Computed values

tetragonal Ca1 Cd1 F4 [P4/mmm] by r2SCAN+rVV10 → energy of formation -3.41 eV per atom